Calculated properties

## TaWO4 (Pmn21), (100) surface, 6.9 Å film
HSE06 hybrid DFT results
WF: 3.3 eV

## orthorhombic CdZnGeO₄ (I2₁2₁2₁)
r2SCAN meta-GGA results
cell parameter a: 6.918 angstrom
lattice constant b: 7.024 angstrom
c-axis lattice parameter: 7.586 angstrom

## cubic CaLaCo₄ (F-43m), neutral Co-on-Ca antisite, supercell size: 24 atoms
HSE06 hybrid DFT results
remark: doubtful: the run may have ended in a false, metastable or unconverged electronic or spin state
electronic DOS in a window of about ±0.4 eV centered on the Fermi energy: 0.394 states/eV per atom
spin polarization near E_F: -25.03 %
total spin magnetic moment of the cell: 23.57 μB
highest spin moment of any atom: 1.817 μB

## hexagonal perovskite BaNiO₃, Ni-site Mo, x_Mo = 12.5%
r²SCAN+rVV10 results
total spin magnetic moment of the cell: 2 μB
highest spin moment of any atom: 0.761 μB

## tetragonal V₃CrMoAl (I4/mmm)
HSE06 hybrid DFT results
calculated energy gap: 0.0 eV

## trigonal Mo₃VSe₇Te (P3m1)
rVV10 results
electronic DOS in a window of about ±0.4 eV centered on the Fermi energy: 0.225 states/eV per atom
spin polarization near E_F: -21.74 %
Hill shear modulus: 28.36 GPa
Hill-averaged Young's modulus: 70.95 GPa
second-order elastic constant C11: 147.5 GPa
second-order elastic constant C12: 40.11 GPa

## ZrSnS4, Bi substituting for Sn in a sheet, 1 in 6
DFT (PBEsol) results
substitution energy: 0.9 eV

## triclinic Hf₄Co₂SnSb (P-1)
AM05 results
remark: doubtful: it includes the strain energy of another functional's geometry
formation enthalpy: -0.4 eV/atom

## tetragonal Ni₃Si (I4/mmm), (1 0 0) surface, film thickness 5.2 Å
HSE06 hybrid DFT results
electronic DOS in a window of about ±0.2 eV centered on the Fermi energy: 0.645 states/eV per atom

## tetragonal CaRuB (P4/nmm)
DFT (PBEsol) results
bulk modulus B: 42 GPa

## As3Se2SCl3 (R3)
DD-r²SCANH results
calculated energy gap: 1.7 eV

## orthorhombic FeCoAl₁₂ (Amm2), neutral Al vacancy defect (next to 10 Al and 1 Co), supercell size: 28 atoms
DFT (PBEsol) results
electronic DOS in a window of about ±0.4 eV centered on the Fermi energy: 0.347 states/eV per atom

## tetragonal CoSn₂ (I4/mcm), Co-site Au, substituted fraction x = 1/8
HSE06 hybrid DFT results
electronic DOS in a window of about ±0.4 eV centered on the Fermi energy: 0.362 states/eV per atom

## L12 Pt₃Ag (Pm-3m), (3 1 1) surface, film thickness 7.1 Å
r2SCAN meta-GGA results
remark: doubtful
electronic DOS in a window of about ±0.2 eV centered on the Fermi energy: 1.097 states/eV per atom

## Y₄AgAl₃, (110) film, approximately 10 Å thick
HSE06 hybrid DFT results
WF: 3.3 eV

## monoclinic ZrS₃ (P2₁/m), Zr-site Lu, substituted fraction x = 1/8
rVV10 results
remark: doubtful: the moment doesn't fit the electron count, so bands are partly filled on this k-mesh
total spin magnetic moment of the cell: 0.726 μB
highest spin moment of any atom: 0.065 μB

## monoclinic NbSe₂Br₂ (C2/m), sheet, 2-layer
DFT-LDA results
E_vac − E_VBM: 5.4 eV

## trigonal PdNiAuIn₂ (P3m1), (11-20) surface, film thickness 8.7 Å
MACE-MPA-0 (machine-learned potential) results
surface energy σ: 0.8 J/m2

## orthorhombic BaZn₅ (Cmcm), Zn-site Ga (site 2 of 3), substituted fraction x = 1/20
MS-PBEl results
remark: doubtful: it includes the strain energy of another functional's geometry
substitution energy: -0.2 eV

## Zr2Ni4ZnAl (P-3m1)
DFT (PBEsol) results
formation enthalpy: -0.5 eV/atom

## monoclinic Sb₆SSe₃Te₅ (Cm)
r²SCAN+D4 results
electron band mass: 0.18 mₑ

## orthorhombic BaMg₅Al₂ (Immm)
HSE06 hybrid DFT results
electronic DOS in a window of about ±0.4 eV centered on the Fermi energy: 0.362 states/eV per atom

## Ba₄Mg₅Y, (110) film, film thickness ~12 Å, plane indexed on the ordered lattice, Sr replacing the outermost Ba atoms
DFT (PBEsol) results
electronic DOS in a window of about ±0.2 eV centered on the Fermi energy: 1.097 states/eV per atom

## Ni3Cu4 (I4/mmm), neutral Ni vacancy (next to 8 Cu and 4 Ni), 35-atom cell
r²SCAN+rVV10 results
electronic DOS in a window of about ±0.4 eV centered on the Fermi energy: 0.703 states/eV per atom
spin polarization near E_F: -44.76 %
total spin magnetic moment of the cell: 6.963 μB
highest spin moment of any atom: 0.678 μB